Calculated properties

Crystal	Symmetry	Method	Result	measured
NaCl-type BaO	-	rVV10	B0 74 GPa	bulk modulus = 69 GPa (NaCl type)
monoclinic CdP4	P21/c, monoclinic	vdW-DF3-opt2	formation energy from the elements -0.08 eV per atom	-